Simulation summary

- monoclinic ZrO2, C on the O site complexed with N on the O site (C(O)–N(O)), charge 0, spin 1/2, on the O site with 4 Zr at a mean 2.21 Å and the O site with 3 Zr at a mean 2.09 Å, about C1 symmetry, nucleus: Zr with 5 O at 2.05 to 2.20 Å, 1 N at 2.11 Å and 1 C at 2.17 Å, 2.11 Å from the atom with the most spin: PBEsol on HSE06 geometries (remark: this charge is never the stable one; the isotropic part is numerically unsure by about 3 MHz; the isotropic part lacks core polarization) a_iso(⁹¹Zr) 7.25 MHz